PBEsol run on CaFe₂BiO₆ [R3, #146] finished: DOS near E_F (about ±0.4 eV) = 0.474 states/eV per atom, maximum spin magnetic moment on a single atom = 2.606 Bohr magnetons
GW (G0W0@PBEsol) run on CsBH₄ (cesium tetrahydridoborate), (001) thin film, around 14 Å in thickness, indices relative to the ordered structure's axes, outermost H exchanged for Cl finished: calculated E_g^dir = 3.998 eV
GFN1-xTB (tight binding) run on Pt₄SSe₇ [P3m1, #156], antimony on the platinum site (site 4 of 4), substituted fraction x = 1/12 (remark: doubtful: it relaxed to a cell whose proportions differ from the given one's by over 8%) finished: DOS near E_F (about ±0.4 eV) = 0.451 states/eV per atom
sX-LDA run on K3Au3As2 [R-3m] finished: calculated widest DOS gap near the Fermi level E_F = 1.504 eV, calculated gap between the highest occupied and lowest unoccupied levels = 1.504 eV
LDA run on Pb₂RuBiO₆ (001) [P2₁/c, #14], 8.3 Å thick film (remark: not the ground state; doubtful: it includes the strain energy of another functional's geometry) finished: surface energy γ = 0.87 J m⁻²
vdW-DF-C09 run on FeCo₅ [P4/mmm, #123] finished: net magnetization = 1.70 μ_B/atom
HISS run on LiPoO₂Br (001) [P2₁/m, #11], 21.5 Å thick film (remark: doubtful: it includes the strain energy of another functional's geometry) finished: surface energy γ = 0.89 J m⁻²
PBEsol run on YScO₄ (010) [Cm, #8], 7.1 Å thick film finished: surface energy γ = 1.28 J m⁻²